Computed values

crystal	symmetry	system	functional	result
FeNiB2(010) slab	Amm2, #38	d_slab = 7.1 Å	PET-OMat-S (machine-learned potential)	surface energy 2.85 J/m2
3R graphite (carbon)	-	isolated sheet, 3L	rVV10	cleavage energy 0.47 J/m2